Within RPBE//rev-vdW-DF2, cyclo[C(CHCH₂)CH(O)CHCHCHCH]_ads → cyclo[C(CHCH)CH(O)CHCHCHCH]_ads + H_ads at the ruthenium (101̄5) surface is found to have an activation barrier relative to the adsorbed reactant of 1.15 eV.
Within RPBE//rev-vdW-DF2, the dissociation of adsorbed ZnI into adsorbed Zn and I on Mo(110) (remark: a bond is so stretched that an adsorbate may be little more than its pieces; the path may rise further; the barrier may be far too high, as the path may not begin at the reactant's lowest pose; the path may not begin at the reactant's pose; only an estimate, as no saddle converged) is found to have an activation barrier relative to the adsorbed reactant of 0.55 eV.
Within optB88-vdW//rev-vdW-DF2, cyclo[CH(O)CHCH₂CH₂CHCH]_ads → cyclo[CH(O)CHCH₂CHCHCH]_ads + H_ads at the iridium (211) surface (remark: the same calculation in rev-vdW-DF2 missed its lab check) is found to have an activation barrier relative to the adsorbed reactant of 0.36 eV.
N₂H₄* dissociation to NH₂NH* + H* on Cl/Rh(111) with 6.0 Cl atoms/nm² (1.01 nm² cell) was studied in rev-vdW-DF2 (remark: this method missed its lab check on clean surfaces' barriers), where its activation barrier relative to the adsorbed reactant equals 1.23 eV, its E_TS − E(separately adsorbed products) equals 0.96 eV and its change in apparent activation energy relative to the clean surface, both measured from the gas phase equals 0.18 eV.
Within RPBE//rev-vdW-DF2, the opening of the surface-bound cyclo[CHCHCHCHCHCHCHCH] ring into an adsorbed CHCHCHCHCHCHCHCH chain on the (111) face of copper (remark: only an estimate, as no saddle converged; the reactant is unbound in this method, so this means little) is found to have an activation barrier relative to the adsorbed reactant of 2.09 eV.
the reaction SiH2Cl2* → SiH2Cl* + Cl* on Si-terminated C54-TiSi2(111) was studied in RPBE//rev-vdW-DF2 (remark: only an estimate, as no saddle converged; the reactant is unbound in this method, so this means little), where its activation barrier relative to the adsorbed reactant equals 0.12 eV.